{"formula": "N dangling bond plus added H (two Si back-bonds) near the Si3N4/GaN polar-face interfaces", "case": "amorphous Si3N4 on GaN(0001) (Ga face), interface no. 1, 3.3 Å from the interface into the Si3N4", "xc": "HSE06", "remark": "one site in one model; shallow levels aren't counted; a lower structure may be missing; a form with H as a separate proton is probably lower", "q (E_VBM ≤ EF ≤ E_CBM, GaN) [e]": 0.00}